Computed values

monoclinic Hg2SSe (Cm, no. 8) | PET-MAD-S 1.6 (machine-learned potential) | bulk modulus B: 50 GPa